{"compound": "CsNiAsF6", "space_group": "#5", "method": "r2SCAN+U", "mean Bader basin volume (Cs) [Å³]": 37.0, "mean Bader basin volume (Ni) [Å³]": 9.3, "mean Bader basin volume (As) [Å³]": 13.3, "mean Bader basin volume (F) [Å³]": 15.3}
{"compound": "PbS", "space_group": "#194", "method": "HSE06", "calculated band gap [eV]": 1.93, "measured": "PbS (phase not stated): band gap = 0.41 eV (direct, bulk)"}
{"compound": "Ca2MgO3", "space_group": "#71", "method": "r2SCAN", "bulk modulus [GPa]": 127}
{"compound": "K3Bi2NpTe6", "space_group": "C2/m", "method": "r2SCAN+rVV10", "sizes of spin moments (with spin-orbit coupling, Np) [μB]": 3.71}
{"compound": "CaCN2", "space_group": "P21/c", "method": "HSE06", "calculated least direct gap [eV]": 5.43, "calculated band gap with spin-orbit coupling [eV]": 5.41}
{"compound": "Rb8I4Br3Cl", "space_group": "#166", "method": "r2SCAN shifted to the HSE06 gap + spin-orbit coupling", "refractive index at 589 nm (across c)": 1.68, "refractive index at 589 nm (along c)": 1.69}
{"compound": "TiTaCr", "space_group": "#74", "method": "r2SCAN", "reflectance (450 nm) [%]": 55, "reflectance (550 nm) [%]": 60, "reflectance (633 nm) [%]": 63, "reflectance (650 nm) [%]": 64}
{"compound": "Fe3Cu", "space_group": "#65", "method": "r2SCAN", "wavelength (dip in reflectance) [nm]": 390, "reflectance (dip in reflectance) [%]": 47}